DFT results

PBEsol predicts that the (100) surface of C54 TiSi2 (4.8 Å film) has a N(E) within ~0.2 eV of EF of 0.625 states/eV per atom. r2SCAN predicts that the (0001) surface of hexagonal close-packed Ni (4.0 Å film) (remark: doubtful: the cells may be in different spin or electronic states, so their differences needn't come from the stated change) has a N(E) within ~0.2 eV of EF of 1.211 states/eV per atom, a spin polarisation near the Fermi level of -75.58 % and a largest local spin magnetic moment μ_spin of 0.749 μ_B. rev-vdW-DF2 predicts that a (010)-cut slab of CuCoSi2 (about 11 Å thick (on the ordered crystal's own axes), with Au for the outermost Cu) has a N(E) within ~0.2 eV of EF of 0.534 states/eV per atom. PBEsol gives Ru2GaAl [P4/mmm] a N(E) within ~0.2 eV of EF of 0.848 states/eV per atom, a mean Fermi velocity ⟨vF⟩ of 4.550 10⁵ m/s, a polycrystalline shear modulus in the Voigt-Reuss-Hill approximation of 111.6 GPa, a Young's modulus (Voigt–Reuss–Hill average) of 287.4 GPa, a single-crystal elastic constant C11 of 337.9 GPa and a single-crystal elastic constant C12 of 168.7 GPa. PBE gives the (010) surface of Pt2Nb [Immm] (6.0 Å film) a N(E) within ~0.2 eV of EF of 1.196 states/eV per atom. PBE predicts that WHfO4 [Cmmm] has a N(E) within ~0.2 eV of EF of 0.763 states/eV per atom, a polycrystalline shear modulus in the Voigt-Reuss-Hill approximation of 78.19 GPa, a Young's modulus (Voigt–Reuss–Hill average) of 210.6 GPa, a Poisson's ratio (Voigt–Reuss–Hill average) of 0.347, a longitudinal wave speed cL in a polycrystal of 5.873 km/s and a transverse wave speed cT in a polycrystalline solid of 2.845 km/s. PBE gives the (001) surface of Al3Ru2 [I4/mmm] (7.2 Å film) (remark: doubtful) a N(E) within ~0.2 eV of EF of 0.225 states/eV per atom. revPBE gives the (11-20) surface of Ni2Pd [P-3m1] (6.6 Å film) a N(E) within ~0.2 eV of EF of 1.771 states/eV per atom, a spin polarisation near the Fermi level of -74.78 % and a largest local spin magnetic moment μ_spin of 0.819 μ_B.